We ran r2SCAN on SrAgBiF6 [P42nm] and found that its energy above hull (E_hull) is 107 meV per atom, its E_coh is 4.09 eV/atom, its density ρ is 5.16 g/cc and its heat of formation with spin-orbit effects included is -2.670 eV/atom.

We ran r2SCAN on LaMg6Zn2 [P4/mmm] (remark: metallic, and in good metals electrons carry most of the heat) and found that its bulk/shear modulus ratio is 1.89, its P-wave velocity VP is 4.83 km s⁻¹, its shear wave velocity is 2.69 km s⁻¹, its Debye-averaged speed of sound is 2.99 km s⁻¹, its TD is 315 K and its minimal lattice thermal conductivity (k_min) is 0.71 W m-1 K-1.

We ran r2SCAN on Ag2AlSn [P4/mmm] and found that its average Bader charge of Ag is -0.55 e, its average Bader charge of Al is 1.05 e and its average Bader charge of Sn is 0.04 e.

When Rb2CeI6 [P21/c] is calculated with r²SCAN+rVV10, the ΔEf is -1.52 eV/atom.

We ran r2SCAN on NbNi4Ge2 [P42/mnm] and found that its ħω_p (intraband, unscreened) is 2.73 eV, its lowest principal unscreened plasma frequency is 2.51 eV, its lowest bulk plasmon energy is 18.91 eV, its LSPR quality factor −ε′/ε″ (λ = 633 nm) is 0.12, its solar absorptance at zero transmittance is 40 % and its visible light transmittance of a 10 nm film is 26 %.

We ran r2SCAN on ZrCoAl [Pnma] and found that its mean Bader basin volume V_Bader of Zr is 14.4 Å³, its mean Bader basin volume V_Bader of Co is 22.9 Å³ and its mean Bader basin volume V_Bader of Al is 9.6 Å³.

When Li2CrO2F [P-3m1] is calculated with r²SCAN+U, the V/N is 8.5 Å³/atom.

When BaFe3Ge2 [P63/mmc] is calculated with r2SCAN, the interband imaginary permittivity ε″ at 0.5 eV is 62, the interband imaginary permittivity ε″ at 0.75 eV is 44, the interband imaginary permittivity ε″ at 1 eV is 25, the interband imaginary permittivity ε″ at 1.25 eV is 17, the interband imaginary permittivity ε″ at 1.5 eV is 17 and the interband imaginary permittivity ε″ at 2 eV is 13.

When Hf3Rh2Ir [P-3m1] is calculated with r2SCAN, the reflection dip wavelength λ_dip is 520 nm and the dip reflectance is 29 %.

When Ca3Cu2Zn2Si4 [Immm] is calculated with r2SCAN, the ΔEf is -0.45 eV/atom.

We ran r2SCAN on PdPtAu2Sn6 [P21/c] and found that its Drude plasma energy ħΩ_p is 3.69 eV, its rms Fermi velocity ⟨v_F²⟩^(1/2) is 6.02 ×10⁵ m/s, its ρλ is 23.3 ×10⁻¹⁶ Ω m², its smallest principal plasma frequency is 3.66 eV, its Drude plasma energy (maximum over directions) is 3.72 eV and its resistivity–mean free path product along the best axis is 22.3 ×10⁻¹⁶ Ω m².

We ran r2SCAN on Mg3Au4 [R-3] and found that its Drude plasma energy ħΩ_p is 6.43 eV, its rms Fermi velocity ⟨v_F²⟩^(1/2) is 10.3 ×10⁵ m/s, its ρλ is 12.9 ×10⁻¹⁶ Ω m², its smallest principal plasma frequency is 6.34 eV, its Drude plasma energy (maximum over directions) is 6.47 eV and its resistivity–mean free path product along the best axis is 12.8 ×10⁻¹⁶ Ω m².